InGaZnO4 (R3m) with Re on 11.1% of the Ga sites (1.4×10²¹ cm⁻³), crystal with Ga and Zn in separate layers, periodic array of neutral dopants, at the undoped r2SCAN lattice, site symmetry m, no spin-orbit coupling / HSE06 on r2SCAN geometries (remark: not checked against measurements; another form is close in energy, and other methods may prefer it) / calculated mean energy of the 2nd-lowest majority-channel Re d in-gap level relative to the valence band top 1.79 eV / calculated bottom of the second-lowest majority-spin Re d level in the gap (above the valence band edge) 1.70 eV / calculated top of the second-lowest majority-spin Re d level in the gap (above the valence band edge) 1.87 eV / occupancy of the second-lowest-lying majority-spin Re d gap state 100 % / share on Re of the second-lowest majority-spin Re d level in the gap 65 %